1. monoclinic GaAl3PAs3 (Cm, no. 8), (0 1 0) facet, slab thickness = 4.0 Å: r²SCAN (remark: doubtful: it includes the strain energy of another functional's geometry) surface energy 0.68 J/m2
2. trigonal Hf2TaC3 (P-3m1, no. 164), (10-10) facet, slab thickness = 11.1 Å: r²SCAN (remark: doubtful: it includes the strain energy of another functional's geometry) surface energy 3.85 J/m2
3. rock-salt tin selenide (Fm-3m, no. 225), (1 1 0) facet, slab thickness = 4.2 Å: LDA (remark: doubtful: it includes the strain energy of another functional's geometry) surface energy 0.31 J/m2
4. β-tin nitride, (0001) facet, slab thickness = 6.9 Å: PBE surface energy 1.48 J/m2
5. rhombohedral Li2CdSiGe2 (R3m, no. 160), (11-20) facet, slab thickness = 8.7 Å: PBE surface energy 0.41 J/m2
6. rhombohedral PbSnS2 (R-3m, no. 166), (11-20) facet, slab thickness = 6.3 Å: PET-OMAD-S (machine-learned potential) surface energy 0.61 J/m2
7. tetragonal magnesium germanium arsenide (I-42d, no. 122), (1 1 0) facet, slab thickness = 6.3 Å: r²SCAN (remark: doubtful: it includes the strain energy of another functional's geometry) surface energy 0.70 J/m2
8. orthorhombic Sc2InN3 (Immm, no. 71), (0 0 1) facet, slab thickness = 4.8 Å: LDA (remark: doubtful: it includes the strain energy of another functional's geometry) surface energy 3.43 J/m2
9. monoclinic Sc4AlN5 (C2/m, no. 12), (1 0 0) facet, slab thickness = 9.0 Å: PBEsol surface energy 3.59 J/m2
10. monoclinic RbLiF2 (C2/c, no. 15), (0 0 1) facet, slab thickness = 3.9 Å: PBE (remark: doubtful: it includes the strain energy of another functional's geometry) surface energy 0.35 J/m2
11. rhombohedral AgAl6 (R-3, no. 148), (11-20) facet, slab thickness = 11.3 Å: LDA (remark: doubtful: it includes the strain energy of another functional's geometry) surface energy 1.09 J/m2
12. TaNbC2 (C2/m), (010) surface, 6.3 Å film: r²SCAN (remark: doubtful: it includes the strain energy of another functional's geometry) surface energy 3.38 J/m2
13. tetragonal Ba2S3 (I4_1md, no. 109), (1 1 0) facet, slab thickness = 8.6 Å: PBEsol (remark: doubtful: it includes the strain energy of another functional's geometry) surface energy 0.40 J/m2
14. rhombohedral LiSbTe2 (R-3m, no. 166), (11-20) facet, slab thickness = 6.4 Å: PBEsol surface energy 0.53 J/m2
15. hexagonal TaPbS2 (P6_3/mmc, no. 194), (11-20) facet, slab thickness = 8.4 Å: PET-OMAD-S (machine-learned potential) surface energy 1.10 J/m2
16. B2 AgCd, (1 1 0) facet, slab thickness = 7.0 Å: PBEsol surface energy 0.86 J/m2
17. rhombohedral TiMoNH (R3m, no. 160), (11-20) facet, slab thickness = 5.9 Å: PET-OMat-S (machine-learned potential) surface energy 2.13 J/m2
18. monoclinic WMo3 (C2/m, no. 12), (1 0 0) facet, slab thickness = 13.3 Å: MACE-MPA-0 (machine-learned potential) surface energy 2.91 J/m2
19. monoclinic HgP4 (P2_1/c, no. 14), (0 1 0) facet, slab thickness = 7.8 Å: PET-OMAD-S (machine-learned potential) surface energy 0.66 J/m2
20. β-LiPb, (1 1 0) facet, slab thickness = 9.9 Å: PBE (remark: doubtful: it includes the strain energy of another functional's geometry) surface energy 0.44 J/m2
21. monoclinic Al4GeO8 (C2/m, no. 12), (0 0 1) facet, slab thickness = 22.8 Å: PBE surface energy 1.41 J/m2
22. monoclinic MgCd3S2Se2 (Cm, no. 8), (0 1 0) facet, slab thickness = 6.3 Å: PET-OMat-S (machine-learned potential) surface energy 0.36 J/m2
23. orthorhombic Ti8CN3 (Cmmm, no. 65), (1 0 0) facet, slab thickness = 10.4 Å: LDA (remark: doubtful: it includes the strain energy of another functional's geometry) surface energy 2.94 J/m2
24. WCu (Cmme), (010) surface, 8.2 Å film: EAM (force field) surface energy 1.86 J/m2